Computed values

MgPd2Zn (P4/mmm) by DFT (r2SCAN) → density 8.50 g/cm³, cohesive energy 3.50 eV/atom, states at Fermi level 0.23 per eV per atom
CsK2As7 (Cc) by hybrid DFT (HSE06) → theoretical least direct gap 2.31 eV
ScIr<sub>3</sub> (P6<sub>3</sub>/mmc, No. 194) by DFT-PBE → shear modulus 109.7 GPa, Young's modulus 285 GPa
WSe3Br6 (R-3) by r2SCAN with spin-orbit coupling → band gap with spin-orbit coupling in r2SCAN 0.52 eV